Simulation summary

PET-OMat-S (machine-learned potential) predicts that InAlLa2Se4 in Pm, monoclinic has a LaInSe2–LaAlSe2 mixing energy (Pmc21 endmembers as reference) of 10.02 meV atom⁻¹. PBEsol predicts that In3AlLa4Se8 in Cm, monoclinic has a LaInSe2–LaAlSe2 mixing energy (Pmc21 endmembers as reference) of 2.295 meV atom⁻¹.